- (10-10)-oriented BiSn2Cu3 surface in P63/mmc, no. 194, film 10.9 angstroms in thickness: HSE06 WF 4.37 eV
- (101)-oriented Bi2CoTi4 surface in I4/mcm, no. 140, film 6.5 angstroms in thickness: PBEsol WF 3.72 eV
- (10-11)-oriented In2Ti2N surface in R-3m, no. 166, film 5.4 angstroms in thickness: PBEsol WF 3.54 eV
- (100)-oriented NiRuMo2 surface in I4/mmm, no. 139, film 5.7 angstroms in thickness: HSE06 WF 4.34 eV
- AgGa4Al3 in C2/m, (010) surface, 5.8 Å film: HSE12s (remark: doubtful: the cells may differ in a second way, such as a distortion that only some of them made, so their differences needn't come from the stated change) WF 4.29 eV
- (10-10)-oriented Al2AgCo surface in P-3m1, no. 164, film 9.8 angstroms in thickness: PBEsol+SOC WF 4.29 eV
- (001)-oriented Sc3SeS2 surface in Immm, no. 71, film 22.2 angstroms in thickness: optB86b-vdW WF 3.27 eV
- (11-20)-oriented Ga2Fe3 surface in R-3m, no. 166, film 6.1 angstroms in thickness: HSE06 (remark: doubtful: the cells may be in different spin or electronic states, so their differences needn't come from the stated change) WF 4.70 eV
- (11-20)-oriented AlZnPdBa surface in R3m, no. 160, film 8.7 angstroms in thickness: HSE06 WF 2.57 eV
- Al3AuRu2, thin (110)-oriented layer, ≈11-Å-thick layer with the outermost Al substituted by Ga, indices in the ordered crystal's lattice basis: r2SCAN WF 4.72 eV
- (111)-oriented CrV surface in Fd-3m, no. 227, film 13.3 angstroms in thickness: r²SCAN+rVV10 WF 4.17 eV
- YNbSi in I4/mmm, (100) surface, 7.9 Å film: vdW-DF-C09 WF 3.07 eV
- (110)-oriented PdPtMgGe surface in F-43m, no. 216, film 6.6 angstroms in thickness: HSE06 WF 4.40 eV
- Zr2YCa3N6, thin (010)-oriented layer, ~10 Å thick ({11-20} of the parent hexagonal lattice): r2SCAN WF 3.87 eV
- (100)-oriented CrEuO4 surface in I41/amd, no. 141, film 7.3 angstroms in thickness: SOGGA WF 4.58 eV
- (100)-oriented AlAg surface in P4/mmm, no. 123, film 4.3 angstroms in thickness: HSE06 (remark: doubtful) WF 4.23 eV
- (11-20)-oriented Sn2AgAuCo surface in P3m1, no. 156, film 8.7 angstroms in thickness: HSE06 (remark: doubtful: the cells may differ in a second way, such as a distortion that only some of them made, so their differences needn't come from the stated change) WF 4.32 eV
- (100)-oriented MgSrSi surface in Pnma, no. 62, film 3.9 angstroms in thickness: r2SCAN WF 3.07 eV
- (10-10)-oriented Ni5Ir surface in P-62m, no. 189, film 15.0 angstroms in thickness: PBEsol WF 4.78 eV
- LaV6Sn6 in P6/mmm, (10-11) surface, 12.7 Å film: PBEsol WF 4.44 eV
- MgSc2Au2 in P4/mbm, (100) surface, 15.3 Å film: r²SCAN+D3(BJ) WF 3.49 eV
- NiAl5 in P4/mmm, (110) surface, 5.9 Å film: LDA WF 4.42 eV
- (10-10)-oriented SnIn5 surface in R32, no. 155, film 6.6 angstroms in thickness: LDA WF 4.00 eV
- (100)-oriented SnPtRhSc surface in I-4m2, no. 119, film 4.2 angstroms in thickness: r²SCAN+D3(BJ) WF 3.64 eV